{"compound": "Zn13Al2", "space_group": "R-3m, #166", "system": "neutral interstitial hydrogen (H_i), 30-atom supercell", "method": "LDA", "density of states N(E) averaged over approximately EF ± 0.4 eV [states/eV per atom]": 0.269}
{"compound": "Mg3RhAg2", "space_group": "P-3m1, #164", "method": "BLYP", "density of states N(E) averaged over approximately EF ± 0.4 eV [states/eV per atom]": 0.332}
{"compound": "C15 NbCo2", "space_group": "Fd-3m", "system": "Si substituting for Co, 1 in 16", "method": "r2SCAN+rVV10", "density of states N(E) averaged over approximately EF ± 0.4 eV [states/eV per atom]": 1.317}
{"compound": "Mg9LaY2", "space_group": "R-3m, #166", "method": "HSE", "density of states N(E) averaged over approximately EF ± 0.4 eV [states/eV per atom]": 0.694}
{"compound": "ordered SrMg2In0.5Ga1.5", "space_group": "P-4m2, #115", "system": "neutral indium on the gallium site (In_Ga) (4-fold site), 30-atom supercell", "method": "r2SCAN-L", "density of states N(E) averaged over approximately EF ± 0.4 eV [states/eV per atom]": 0.516}
{"compound": "Nb3Cr", "space_group": "Fm-3m, #225", "system": "neutral chromium monovacancy (V_Cr), 32-atom supercell", "method": "LDA", "density of states N(E) averaged over approximately EF ± 0.4 eV [states/eV per atom]": 1.246}
{"compound": "In3Ga3AsSb5", "space_group": "Cm, #8", "method": "SCAN+rVV10", "density of states N(E) averaged over approximately EF ± 0.4 eV [states/eV per atom]": 0.072}
{"compound": "Y2RhNi3Ga4", "space_group": "C222", "system": "Pb substituting for Ga (site 1 of 3), 1 in 12", "method": "optPBE-vdW", "density of states N(E) averaged over approximately EF ± 0.4 eV [states/eV per atom]": 0.609}
{"compound": "ordered Ba0.5Sr0.5PdP", "space_group": "P-3m1, #164", "system": "sulfur-on-phosphorus substitution (S_P), sublattice concentration 1/8", "method": "HSE", "remark": "doubtful", "density of states N(E) averaged over approximately EF ± 0.4 eV [states/eV per atom]": 0.260}
{"compound": "Mg2MnAu9", "space_group": "P4/mmm, #123", "system": "neutral gold on the magnesium site (Au_Mg), 24-atom supercell", "method": "HSE", "density of states N(E) averaged over approximately EF ± 0.4 eV [states/eV per atom]": 0.241, "spin polarization around the Fermi energy [%]": -7.39, "net μ_spin per cell [μ_B]": 9.586, "max. atomic spin moment ms [μ_B]": 4.593}
{"compound": "LaScRhSi2", "space_group": "I-4m2, #119", "method": "BLYP", "density of states N(E) averaged over approximately EF ± 0.4 eV [states/eV per atom]": 0.451}
{"compound": "BaHg2", "space_group": "Imma, #74", "system": "neutral mercury monovacancy (V_Hg), 24-atom supercell", "method": "r²SCAN", "density of states N(E) averaged over approximately EF ± 0.4 eV [states/eV per atom]": 0.746}